Computed values

## Ba2LaRuO6 in R-3, no. 148
DFT-r2SCAN results
remark: not the ground state
frequency of the lowest Γ-point optical mode (negative values denote imaginary frequencies): 37.32 cm^-1

## AgAl3 in Pmmm, no. 47
DFT-r2SCAN results
density of states within about 0.2 eV of the Fermi energy: 0.308 states/eV per atom
G_VRH: 33.52 GPa
polycrystalline Young's modulus (Hill): 90.03 GPa
Poisson's ratio from the Hill-averaged bulk and shear moduli: 0.343
aggregate compressional wave velocity VP: 5.404 km s⁻¹
speed of sound (shear waves, polycrystal): 2.643 km s⁻¹

## Ti3Cu in Pm-3n, no. 223
N12 results
formation energy: -0.01 eV/atom

## BeCu2SiS4 in I-42m, no. 121, +3% (100) biaxial strain
EV93 results
calculated E_gap: 1.70 eV

## Hg2Mg3S5 in R3m
HSEsol results
V/N: 23.4 Å³ per atom

## Zr5Zn in P-62m, no. 189
DFT-PBEsol results
ρ0λ within the basal plane: 41.51 10⁻¹⁶ Ω m²
ρλ product along [001]: 37.73 10⁻¹⁶ Ω m²
Poisson's ratio from the Hill-averaged bulk and shear moduli: 0.311
aggregate compressional wave velocity VP: 4.722 km s⁻¹
speed of sound (shear waves, polycrystal): 2.472 km s⁻¹
θD from elastic constants: 298.7 K

## CaZnGe in P4/nmm
DFT-r2SCAN results
density of states within about 0.2 eV of the Fermi energy: 0.171 states/eV per atom
ρ0λ averaged over transport directions: 61.08 10⁻¹⁶ Ω m²
ρ0λ within the basal plane: 44.53 10⁻¹⁶ Ω m²

## Ga3AlP2Sb2 in Cmm2
QSGW results
calculated smallest direct gap: 1.141 eV